First-principles data

## Y5CSe4 (I4/m)
r2SCAN+SOC results
V/N: 22.6 Å³/atom

## CsCl-type rhodium aluminide
MACE-MPA-0 (machine-learned potential) results
V/N: 13.5 Å³/atom